SiGe (Cm) | DFT (PBEsol) | smallest first-neighbour distance of germanium: 2.396 angstrom | longest Ge–X distance (X = first-shell neighbor): 2.454 angstrom